Simulation summary

r2SCAN+rVV10 gives a CuCl (110) [F-43m]/Cu2GeSe3 (010) [Cc] stack a work of separation of 0.644 J/m², a shortest distance across of 2.31 Å and an interface dipole of -0.244 eV.